We ran r2SCAN on Ba6Ga2O [P21/c] and found that its cell volume per atom is 38.7 Å³ per atom.